Calculated properties

transition-state theory on rev-vdW-DF2//r2SCAN+rVV10 (no better than guessing on published processes) gives the initial uptake of tetrakis(tert-butoxo)hafnium with no inhibitor on bare Cu(111) versus 4H-SiC(0001), with one OH on each top Si atom (precursor at 10 Pa) (remark: this method missed its lab check on sticking probabilities; first steps on ideal surfaces, not a film's selectivity; this approach missed its lab check on selectivity) a decimal log of the ratio of uptake rates on Cu(111) and on OH-terminated SiC at 150 °C of 5.8.